Computed values

reactant complex (RC) of the protolysis Ta(CH3O)5(g) + HCOOH(g) → Ta(CH3O)4(HCOO)(g) + CH3OH(g), spin singlet by ωB97M-V//ωB97X-D3(BJ) (remark: not checked against measurements) -> relative enthalpy ΔH at 298 K (isolated reactants taken as zero) -37.4 kJ mol⁻¹
pristine iridium (111) substrate, N atom (bonded to 2 C and Hf) of intact adsorbed HfCp(NMe2)3, adsorption density 0.98 nm⁻² by r2SCAN on r2SCAN+rVV10 geometries (remark: partly dissociated, with a bond stretched by over 18%; the hole is probably overscreened in this small cell; a charge-transfer final state, so the main line may lie higher) -> Bader charge on core-ionised N, counting the hole's positive charge -1.19 e, change in adsorbate Bader electron population from the ground state to the core-hole state (overestimates electron transfer) 0.82